First-principles data

## the reaction Al(CH3)2Cl* → Al(CH3)Cl* + CH3* on Al/Ni-terminated NiAl(110)
RPBE//rev-vdW-DF2 results
barrier height from the adsorbed reactant to the transition state: 0.32 eV
transition-state energy relative to the gas-phase reactant: 0.06 eV

## Ni substituting for Ru at the Σ5 (310)[001] symmetric tilt grain boundary in CsCl-type RuAl, 3.55 solute atoms per nm²
LAK + Landauer transport results
remark: the same calculation in r2SCAN missed its lab check on pure metals' clean boundaries; the solute hardly binds there; the solute's site lies off the boundary plane; may not be converged
RA_doped − RA_clean: 0.080 fΩ m²
area-normalized resistance: 2.65 fΩ m²
mean reflection coefficient for electrons: 77.5 %
areal Landauer conductance: 0.2927 ×10¹⁵ S/m²